Simulation summary

gas-phase reaction LaI3 → LaI2 + I
functional: PBE0-D3(BJ)
reactant La-I distance to the leaving group: 2.948 Å
summed Wiberg-Mayer bond order to the departing ligand: 1.10
relaxed stretching force constant of the bond being broken: 118 N/m
QTAIM charge of the leaving ligand in the reactant: -0.64 e
vertical electronic dissociation energy (unrelaxed fragments): 404 kJ/mol